At the r2SCAN level, SrPd6Ag6 (Immm) shows an electric field gradient Vzz at Sr of 0.95 ×10²¹ V/m², an EFG asymmetry parameter η at the Sr site of 0.69, a modulus of the strontium nuclear quadrupole coupling e²Qq/h of 7.02 MHz and a highest ν_NQR(Sr) of 1.12 MHz. At the r2SCAN level, orthorhombic Y2Al3Sn4 (Cmce, No. 64) shows an intraband plasma frequency of 3.72 eV, an rms Fermi velocity ⟨v_F²⟩^(1/2) of 6.54 ×10⁵ m/s, a ρ0 × λ of 25.5 ×10⁻¹⁶ Ω m², a lowest plasma frequency ωp of 1.58 eV, a largest principal plasma frequency of 4.75 eV and a product of resistivity and electron mean free path along the most favourable axis of 17.7 ×10⁻¹⁶ Ω m². According to r2SCAN, rhombohedral PrOF (R-3m, No. 166) has an average Bader volume per Pr atom of 17.0 Å^3, an average Bader volume per O atom of 15.5 Å^3 and an average Bader volume per F atom of 13.8 Å^3. According to r2SCAN, trigonal Fe2Rh3Cu (P-3m1, No. 164) has a ρλ along the worst axis of 15.0 ×10⁻¹⁶ Ω m² and a degree of transport spin polarisation of 65 %.